Computed values

Sn₂ZrHf₃C₂ [P3m1]; r2SCAN; Zr-site Vzz 3.45 ×10²¹ V/m²; ηQ(Zr) 0.00; magnitude of e²qQ/h at the Zr site 14.7 MHz; position of the highest-frequency peak in the zirconium NQR spectrum 4.40 MHz